DFT results

crystal; case; functional; remark; initial-state In 1s binding-energy shift (relative to its element's mean in the defect-free film) [eV]; initial-state In 1s binding-energy shift (relative to the same atom without the defect) [eV]
amorphous indium zinc oxide with an atomic In:Zn ratio of 1:5; "In atom (bonded to 4 O and 1 H; to 5 O without the defect; 1.87 Å from the defect) at interstitial H (charge -1; as H on metal; nearest metals Zn at 1.7 Å, In at 1.9 Å, Zn at 2.7 Å, Zn at 2.8 Å and Zn at 3.0 Å)"; r²SCAN; "not checked against measurements; a learned potential made the glass; usually not the lowest form at this charge; includes a lasting rearrangement of the glass; without the cell's charged background, about 0.2 eV higher per unit of positive charge; with the core hole its sign may differ"; 0.05; -0.21
In-Ga-Zn oxide (amorphous, 10:1:1 metal atomic ratio); "In atom (bonded to 5 O; 3.20 Å from the defect) at an O vacancy with one H 2.5 Å away (charge -1; as H on metal; the missing O was bonded to 2 In and 1 Ga; the metals nearest to the vacant site are In at 1.4 Å, Ga at 1.6 Å, In at 2.2 Å, In at 3.2 Å and In at 3.5 Å)"; r²SCAN; "not checked against measurements; a learned potential made the glass; metals trap two of the electrons, and in HSE06 such forms are almost never as stable as charge +1; without the cell's charged background, about 0.2 eV higher per unit of positive charge; with the core hole its sign may differ"; 0.18; -0.06
In-Ga-Zn oxide (amorphous, 3:2:1 metal atomic ratio); "In atom (bonded to 5 O and 1 H; to 6 O without the defect; 2.23 Å from the defect) at interstitial H (charge -1; as H on metal; nearest metals In at 1.8 Å, In at 2.2 Å, Ga at 3.0 Å, Zn at 3.6 Å and In at 3.7 Å)"; r²SCAN; "not checked against measurements; a learned potential made the glass; usually not the lowest form at this charge; includes a lasting rearrangement of the glass; without the cell's charged background, about 0.2 eV higher per unit of positive charge; with the core hole its sign may differ"; 0.07; 0.23
glassy In2O3; "In atom (bonded to 6 O; 3.56 Å from the defect) at an O vacancy with one H 2.8 Å away (charge -1; as H on metal; the missing O was bonded to 4 In; the metals nearest to the vacant site are In at 1.8 Å, In at 2.1 Å, In at 2.1 Å, In at 2.6 Å and In at 3.7 Å)"; r²SCAN; "not checked against measurements; a learned potential made the glass; it may ionize in a larger cell; metals trap two of the electrons, and in HSE06 such forms are almost never as stable as charge +1; without the cell's charged background, about 0.2 eV higher per unit of positive charge; with the core hole its sign may differ"; -0.03; 0.16
amorphous indium gallium oxide with an atomic In:Ga ratio of 1:2; "In atom (bonded to 7 O; to 5 O without the defect; 2.57 Å from the defect) at interstitial H (charge +1; as a hydroxyl; nearest metals Ga at 2.4 Å, In at 2.6 Å, In at 2.7 Å, In at 2.9 Å and Ga at 3.1 Å)"; r²SCAN; "not checked against measurements; a learned potential made the glass; without the cell's charged background, about 0.2 eV higher per unit of positive charge; with the core hole its sign may differ"; 0.17; 0.11
In-Ga-Zn oxide (amorphous, 2:1:1 metal atomic ratio); "In atom (bonded to 6 O; 3.75 Å from the defect) at an O vacancy with one H 3.4 Å away (charge -1; as H on metal; the missing O was bonded to 3 In and 1 Zn; the metals nearest to the vacant site are Ga at 1.6 Å, In at 1.7 Å, In at 2.4 Å, Zn at 3.0 Å and In at 3.6 Å)"; r²SCAN; "not checked against measurements; a learned potential made the glass; metals trap two of the electrons, and in HSE06 such forms are almost never as stable as charge +1; without the cell's charged background, about 0.2 eV higher per unit of positive charge; with the core hole its sign may differ"; -0.14; -0.09
In-Ga-Zn oxide (amorphous, 3:1:2 metal atomic ratio); "In atom (bonded to 5 O; 3.99 Å from the defect) at interstitial H (charge +1; as a hydroxyl; nearest metals Zn at 2.3 Å, Zn at 2.5 Å, Zn at 2.8 Å, Ga at 3.1 Å and Zn at 3.1 Å)"; r²SCAN; "not checked against measurements; a learned potential made the glass; without the cell's charged background, about 0.2 eV higher per unit of positive charge; with the core hole its sign may differ"; -0.05; 0.10
amorphous In-Zn oxide (In:Zn = 1:1); "In atom (bonded to 5 O; 3.49 Å from the defect) at an O vacancy with one H 4.2 Å away (charge +1; as H on metal; the missing O was bonded to 3 In and 1 Zn; the metals nearest to the vacant site are In at 2.0 Å, In at 2.3 Å, In at 2.5 Å, Zn at 2.6 Å and Zn at 2.6 Å)"; r²SCAN; "not checked against measurements; a learned potential made the glass; without the cell's charged background, about 0.2 eV higher per unit of positive charge; with the core hole its sign may differ"; 0.13; -0.19
amorphous In-Ga-Zn oxide (In:Ga:Zn = 1:4:1); "In atom (bonded to 6 O; 3.69 Å from the defect) at an O vacancy holding one H (charge +1; as H on metal; the missing O was bonded to 1 In, 2 Ga and 1 Zn; nearest metals Ga at 1.8 Å, Zn at 2.1 Å, Ga at 2.3 Å, In at 2.4 Å and Ga at 3.5 Å)"; r²SCAN; "not checked against measurements; a learned potential made the glass; without the cell's charged background, about 0.2 eV higher per unit of positive charge; with the core hole its sign may differ"; 0.18; 0.11
amorphous indium zinc oxide with an atomic In:Zn ratio of 5:1; "In atom (bonded to 5 O; to 6 O without the defect; 3.76 Å from the defect) at an O vacancy (charge +2; the missing O was bonded to 2 In and 1 Zn; nearest metals Zn at 2.1 Å, In at 2.5 Å, In at 2.5 Å, Zn at 2.6 Å and In at 3.4 Å)"; r²SCAN; "not checked against measurements; a learned potential made the glass; without the cell's charged background, about 0.2 eV higher per unit of positive charge; with the core hole its sign may differ"; -0.14; 0.04
amorphous In-Ga-Zn oxide (In:Ga:Zn = 4:2:3); "In atom (bonded to 6 O; 3.43 Å from the defect) at an O vacancy holding one H (charge -1; as H on metal; the missing O was bonded to 2 In and 1 Ga; nearest metals In at 1.8 Å, In at 1.8 Å, Ga at 2.1 Å, In at 3.1 Å and Ga at 3.2 Å)"; r²SCAN; "not checked against measurements; a learned potential made the glass; it may ionize in a larger cell; metals trap two of the electrons, and in HSE06 such forms are almost never as stable as charge +1; without the cell's charged background, about 0.2 eV higher per unit of positive charge; with the core hole its sign may differ"; 0.01; 0.04
amorphous indium zinc oxide with an atomic In:Zn ratio of 2:1; "In atom (neighbours O at 2.06, 2.07, 2.14, 2.19 and 2.23 Å; nearest metal Zn at 3.04 Å; 2.48 Å from the defect) at an O vacancy (charge +2; the missing O was bonded to 3 In; nearest metals In at 2.0 Å, In at 2.5 Å, In at 3.4 Å, In at 3.5 Å and In at 3.7 Å)"; r²SCAN; "not checked against measurements; a learned potential made the glass; without the cell's charged background, about 0.2 eV higher per unit of positive charge; with the core hole its sign may differ"; 0.19; 0.50
amorphous In-Ga-Zn oxide (In:Ga:Zn = 3:1:1); "In atom (bonded to 6 O; 3.11 Å from the defect) at an O vacancy holding two H (charge +2; as one H on metal and a hydroxyl; the missing O was bonded to 3 In and 1 Zn; nearest metals In at 2.1 Å, In at 2.2 Å, Zn at 2.7 Å, In at 2.7 Å and Zn at 2.9 Å)"; r²SCAN; "not checked against measurements; a learned potential made the glass; without the cell's charged background, about 0.2 eV higher per unit of positive charge; with the core hole its sign may differ"; -0.06; 0.16
amorphous In-Ga oxide (In:Ga = 1:5); "In atom (bonded to 5 O; 3.29 Å from the defect) at interstitial H (charge -1; as H on metal; nearest metals Ga at 1.7 Å, Ga at 1.8 Å, Ga at 2.7 Å, Ga at 3.2 Å and Ga at 3.2 Å)"; r²SCAN; "not checked against measurements; a learned potential made the glass; usually not the lowest form at this charge; without the cell's charged background, about 0.2 eV higher per unit of positive charge; with the core hole its sign may differ"; 0.54; -0.13
amorphous indium gallium oxide with an atomic In:Ga ratio of 3:1; "In atom (bonded to 5 O; 3.66 Å from the defect) at an O vacancy holding two H (charge 0; as two H on metals; the missing O was bonded to 3 In and 1 Ga; nearest metals In at 2.1 Å, Ga at 2.2 Å, In at 2.3 Å, In at 2.4 Å and In at 3.3 Å)"; r²SCAN; "not checked against measurements; a learned potential made the glass; with the core hole its sign may differ"; -0.36; -0.04
glassy InGaZnO4; "In atom (bonded to 5 O; 3.90 Å from the defect) at an O vacancy holding two H (charge 0; as one H on metal and a hydroxyl; the missing O was bonded to 3 In; nearest metals In at 2.0 Å, In at 2.2 Å, In at 2.3 Å, Zn at 3.0 Å and In at 3.2 Å)"; r²SCAN; "not checked against measurements; a learned potential made the glass; includes a lasting rearrangement of the glass; with the core hole its sign may differ"; 0.68; 0.18
In-Ga-Zn oxide (amorphous, 2:3:1 metal atomic ratio); "In atom (with a share of the trapped electrons; neighbours O at 2.13, 2.14, 2.17 and 2.19 Å; nearest metal In at 2.72 Å; 1.77 Å from the defect) at an O vacancy (charge 0; the missing O was bonded to 3 In; nearest metals In at 1.8 Å, In at 2.0 Å, In at 2.5 Å, Zn at 3.4 Å and Ga at 3.5 Å)"; r²SCAN; "not checked against measurements; a learned potential made the glass; with the core hole its sign may differ"; 0.32; 0.31
In-Ga-Zn oxide (amorphous, 4:1:1 metal atomic ratio); "In atom (bonded to 5 O; to 4 O without the defect; 3.39 Å from the defect) at interstitial H (charge -1; as a hydroxyl; nearest metals In at 2.6 Å, In at 2.6 Å, In at 2.7 Å, Ga at 3.1 Å and In at 3.1 Å)"; r²SCAN; "not checked against measurements; a learned potential made the glass; metals trap two of the electrons, and in HSE06 such forms are almost never as stable as charge +1; includes a lasting rearrangement of the glass; without the cell's charged background, about 0.2 eV higher per unit of positive charge; with the core hole its sign may differ"; -0.20; -0.01
In-Ga-Zn oxide (amorphous, 2:1:2 metal atomic ratio); "In atom (with a share of the trapped electrons; neighbours O at 2.14, 2.15 and 2.35 Å; nearest metal Zn at 2.71 Å; 3.26 Å from the defect) at interstitial H (charge -1; as a hydroxyl; nearest metals Ga at 2.3 Å, Zn at 2.4 Å, In at 2.9 Å, Zn at 3.1 Å and In at 3.3 Å)"; r²SCAN; "not checked against measurements; a learned potential made the glass; the structure isn't a minimum in HSE06; metals trap two of the electrons, and in HSE06 such forms are almost never as stable as charge +1; includes a lasting rearrangement of the glass; without the cell's charged background, about 0.2 eV higher per unit of positive charge; with the core hole its sign may differ"; 0.26; 0.99
amorphous indium gallium oxide with an atomic In:Ga ratio of 2:1; "In atom (bonded to 6 O; 3.70 Å from the defect) at an O vacancy (charge +2; the missing O was bonded to 2 In and 1 Ga; nearest metals Ga at 2.6 Å, In at 2.6 Å, In at 2.8 Å, In at 3.2 Å and In at 3.4 Å)"; r²SCAN; "not checked against measurements; a learned potential made the glass; includes a lasting rearrangement of the glass; without the cell's charged background, about 0.2 eV higher per unit of positive charge; with the core hole its sign may differ"; -0.06; 0.09
amorphous In-Ga-Zn oxide (In:Ga:Zn = 1:2:1); "In atom (with a share of the trapped electrons; neighbours O at 2.11, 2.11 and 2.24 Å; nearest metal In at 2.91 Å; 3.6 Å from the defect) at an O vacancy holding one H (charge -1; as H on metal; the missing O was bonded to 1 In and 2 Ga; nearest metals Ga at 1.9 Å, Ga at 1.9 Å, Zn at 3.0 Å, Ga at 3.1 Å and Ga at 3.2 Å)"; r²SCAN; "not checked against measurements; a learned potential made the glass; it may ionize in a larger cell; metals trap two of the electrons, and in HSE06 such forms are almost never as stable as charge +1; includes a lasting rearrangement of the glass; without the cell's charged background, about 0.2 eV higher per unit of positive charge; with the core hole its sign may differ"; -0.09; 0.23
In-Ga-Zn oxide (amorphous, 2:1:3 metal atomic ratio); "In atom (bonded to 6 O; to 5 O without the defect; 3.06 Å from the defect) at interstitial H (charge -1; as a hydroxyl; nearest metals Zn at 2.5 Å, In at 2.7 Å, Zn at 2.7 Å, Zn at 2.8 Å and In at 3.1 Å)"; r²SCAN; "not checked against measurements; a learned potential made the glass; metals trap two of the electrons, and in HSE06 such forms are almost never as stable as charge +1; includes a lasting rearrangement of the glass; without the cell's charged background, about 0.2 eV higher per unit of positive charge; with the core hole its sign may differ"; -0.18; -0.12
amorphous In-Ga-Zn oxide (In:Ga:Zn = 5:1:3); "In atom (bonded to 6 O; 3.55 Å from the defect) at an O vacancy holding one H (charge -1; as H on metal; the missing O was bonded to 2 In, 1 Ga and 1 Zn; nearest metals Ga at 1.8 Å, In at 2.1 Å, In at 2.2 Å, Zn at 2.2 Å and In at 3.5 Å)"; r²SCAN; "not checked against measurements; a learned potential made the glass; it may ionize in a larger cell; metals trap two of the electrons, and in HSE06 such forms are almost never as stable as charge +1; without the cell's charged background, about 0.2 eV higher per unit of positive charge; with the core hole its sign may differ"; -0.07; 0.07
amorphous indium gallium oxide with an atomic In:Ga ratio of 1:1; "In atom (bonded to 6 O; 3.41 Å from the defect) at interstitial H (charge +1; as a hydroxyl; nearest metals In at 2.6 Å, In at 2.6 Å, In at 3.0 Å, In at 3.4 Å and In at 3.4 Å)"; r²SCAN; "not checked against measurements; a learned potential made the glass; without the cell's charged background, about 0.2 eV higher per unit of positive charge; with the core hole its sign may differ"; 0.02; -0.03